{"formula": "OH-terminated monoclinic HfO2(-111) (2.3 terminal and 2.3 bridging OH nm⁻²)", "case": "HfCl4 adsorbed on a full inhibitor layer of butanethiol (bound by BuSH + OH* → C4H9S* + H2O; 3.8 per nm²), less one molecule per cell,, 1.31 nm² cell", "xc": "transition-state theory on rev-vdW-DF2//r2SCAN+rVV10", "remark": "not checked against measurements; with estimated vibrations", "activation energy of non-dissociative desorption at 250 °C (Arrhenius) [eV]": 1.56, "base-10 logarithm of the rate constant for desorption of the intact molecule in s⁻¹ at 150 °C": -0.2, "base-10 logarithm of the rate constant for desorption of the intact molecule in s⁻¹ at 250 °C": 3.4, "base-10 logarithm of the rate constant for desorption of the intact molecule in s⁻¹ at 350 °C": 5.8}
{"formula": "O-precovered W(110) (θ = 0.5 ML, threefold hollows, 2×1 structure)", "case": "bis(ethylcyclopentadienyl)ruthenium adsorbed on a full inhibitor layer of (dimethylamino)trimethylsilane (bound by SiMe3(NMe2) → SiC3H9* + C2H6N*; 1.2 per nm²), less one molecule per cell,, 1.70 nm² cell", "xc": "transition-state theory on r2SCAN+rVV10", "remark": "not checked against measurements; with estimated vibrations", "activation energy of non-dissociative desorption at 250 °C (Arrhenius) [eV]": 1.04, "log₁₀ of the Arrhenius prefactor for desorption of the intact molecule, in s⁻¹, at 250 °C": 18.2, "base-10 logarithm of the rate constant for desorption of the intact molecule in s⁻¹ at 150 °C": 5.8, "base-10 logarithm of the rate constant for desorption of the intact molecule in s⁻¹ at 250 °C": 8.2, "base-10 logarithm of the rate constant for desorption of the intact molecule in s⁻¹ at 350 °C": 9.8}